transition-state theory on r²SCAN+rVV10 gives the reaction O-H* + Hf(NO3)4 → O-Hf(NO3)3* + HNO3 at a full inhibitor layer of (dimethylamino)trimethylsilane (bound by SiMe3(NMe2) + H* → SiC3H9* + C2H7N; 2.5 per nm²), less one molecule per cell, on amorphous HfO2 with 6.7 OH/nm² (1.19 nm² periodic slab, gas held at 10 Pa) (remark: not checked against measurements; from a constrained structure, not a true saddle; one patch of a glass that a learned potential made; the true top may be higher; with estimated vibrations) a log10 of the net rate per site in s⁻¹ at 150 °C, ignoring competing reactions of -2.8, a log10 of the net rate per site in s⁻¹ at 250 °C, ignoring competing reactions of 0.4 and a log10 of the net rate per site in s⁻¹ at 350 °C, ignoring competing reactions of 2.4.
transition-state theory on r²SCAN+rVV10 predicts that the reaction MoCl5 → MoCl4* + Cl* at a full inhibitor layer of phenol (bound by phenol → C6H5O* + ½ H2; 5.6 per nm²), less one molecule per cell, on bare TiN(100) (1.78 nm² cell, gas at 10 Pa) (remark: not checked against measurements; each molecule is taken to wait as the bound ion; from a constrained structure, not a true saddle; the top may be a constrained point on the way into the layer; with estimated vibrations) has a log10 of the reverse rate constant in s⁻¹ at 400 °C of -8.9 and a log10 of the reaction probability at 400 °C of -4.7.